Computed values

Compound  Space group  Case  Method  Result
Fe3Co  Cmmm  (010) surface, 4.0 Å film  PBE  DOS near E_F (about ±0.2 eV) 1.010 states/eV per atom; DOS spin polarization near E_F -56.11 %; largest atomic spin magnetic moment 2.733 Bohr magnetons
CsCl-type MgSc  -  (110) slab, 7.6 Å film  r2SCAN  DOS near E_F (about ±0.2 eV) 1.398 states/eV per atom